B2GP-PLYP-D3(BJ)//ωB97X-D3(BJ) gives the gas-phase dissociation Me2NNH2 → CH3N(CH2)NH2 + H (parent molecule: 1,1-dimethylhydrazine) (remark: not checked against measurements) a BDE at 0 K of 3.85 eV.
B2GP-PLYP-D3(BJ)//ωB97X-D3(BJ) gives gas-phase HNiPr2 fragmenting into NiPr2 and atomic hydrogen (parent molecule: diisopropylamine) (remark: not checked against measurements) a BDE at 0 K of 3.89 eV.
r²SCAN-D4//ωB97X-D3(BJ) gives the gas-phase dissociation PH2(OEt) → PH(OEt) + H (remark: not checked against measurements) a BDE at 0 K of 3.16 eV.
ωB97M-V//ωB97X-D3(BJ) gives the gas-phase dissociation IrOCl3 → IrOCl2 + Cl (remark: not checked against measurements) a BDE at 0 K of 2.00 eV.
B2GP-PLYP-D3(BJ)//ωB97X-D3(BJ) gives the gas-phase dissociation Hnacnac → CH3NC(CH3)CHC(CH3)NH + CH3 (parent molecule: N,N'-dimethyl-2,4-pentanediimine (enamine)) (remark: not checked against measurements; spin-contaminated) a BDE at 0 K of 3.19 eV.
r²SCAN-D4//ωB97X-D3(BJ) predicts that gas-phase Si2H5Cl fragmenting into SiH2ClSiH2 and atomic hydrogen (parent molecule: chlorodisilane) (remark: not checked against measurements) has a BDE at 0 K of 3.57 eV.
r²SCAN-D4//ωB97X-D3(BJ) gives gas-phase GeBr2I fragmenting into GeBr2 and atomic iodine (remark: not checked against measurements) a BDE at 0 K of 1.08 eV.
ωB97M-V//ωB97X-D3(BJ) predicts that gas-phase CH2FCH2 fragmenting into C2H3F and atomic hydrogen (parent molecule: 2-fluoroethyl radical) (remark: not checked against measurements) has a BDE at 0 K of 1.36 eV.